Simulation summary

Formula & Space group & Case & Method & Remark & top zone-centre optical mode [1/cm] & observed \\
\hline
YTaN2O & Pmc21 & - & GGA-PBEsol & without LO-TO splitting & 917 & - \\
CoLaY & Immm, #71 & - & HSE12 & without LO-TO splitting & 183 & - \\
Cd6Ga2N & Fm-3m, #225 & - & PET-OMAD-S (machine-learned potential) & without LO-TO splitting & 324 & - \\
MgTe & F-43m & +1.6% biaxial strain in the (001) plane & GGA-PBEsol & without LO-TO splitting & 237 & unstrained MgTe (phase not stated): zone-centre TO phonon 235 cm⁻¹ (300 K, Raman spectroscopy) \\